Calculated properties

ZnS(100) [F-43m] on PbSb2O6(10-12) [P-31m]
functional: r2SCAN+rVV10
work of separation: 1.36 J/m²
shortest distance across: 1.91 Å
interface dipole: -0.32 eV